First-principles data

Q: What does PBEsol give for neutral nitrogen in an interstitial position (N_{i}) in monoclinic ZrFe10Si2 (space group C2/m) (26-atom supercell) (remark: doubtful: it relaxed to a cell whose proportions differ from the given one's by over 8%)?
A: The density of electronic states g(E) within roughly 0.4 eV on either side of the Fermi level is 1.007 states/eV per atom, the spin polarisation of the electronic states near the Fermi level is -15.80 %, the net μ_spin per cell is 32.27 Bohr magnetons and the highest spin moment of any atom is 2.187 Bohr magnetons.

Q: What does PBEsol give for rhombohedral SrCa8Pd6 (space group R-3)?
A: The incompressibility is 44 GPa.

Task: estimate the SevenNet-l3i5 (machine-learned potential) result for a rhombohedral GaGeSb(10-11) slab (space group R-3m) (film 14.5 angstroms in thickness).
Answer: surface formation energy 0.44 J m⁻²

Task: estimate the HSE06 result for a gallium atom occupying a gold lattice site (Ga_{Au}) (14-fold site) in tetragonal Ca3ScAu4 (space group P4/mmm) (1/16 substitution) (remark: doubtful).
Answer: ΔE_sub 0.65 eV